Simulation summary

formula & space group & case & method & minimum Sb–Al interatomic distance in charge state +1 [Å] & Sb dopant offset from the lattice site at q = +1 [Å] & minimum Sb–Al interatomic distance in charge state 0 [Å] & Sb dopant offset from the lattice site at q = 0 [Å] \\
\hline
ordered In$_{0.5}$Al$_{0.5}$P & P$\bar{4}$m2, No. 115 & Sb$_{\mathrm{P}}$ defect & DD-RSH-CAM & 2.62 & 0.07 & 2.60 & 0.00 \\